We ran r2SCAN on hexagonal LiPd in P-6m2 (remark: not checked against measurements) and found that its G/A (ballistic) across (0001) is 0.257 ×10¹⁵ S/m², its G/A (ballistic) across (10-10) is 0.723 ×10¹⁵ S/m², its G/A (ballistic) across (11-20) is 0.768 ×10¹⁵ S/m², its G/A (ballistic) across (10-11) is 0.649 ×10¹⁵ S/m² and its ballistic conductance per area, mean over all planes is 0.630 ×10¹⁵ S/m². We ran LAK on hexagonal LuAgSn in P-62m (structure optimized with r2SCAN) and found that its G/A (ballistic) across (0001) is 0.136 ×10¹⁵ S/m², its G/A (ballistic) across (10-10) is 0.0840 ×10¹⁵ S/m², its G/A (ballistic) across (11-20) is 0.0817 ×10¹⁵ S/m² and its G/A (ballistic) across (10-11) is 0.125 ×10¹⁵ S/m².